{"compound": "pyrite-type SiN2", "system": "+2.4% uniaxial strain along [001]", "method": "HSE", "remark": "doubtful", "hole effective mass (harmonic mean over directions) [m₀]": 0.664}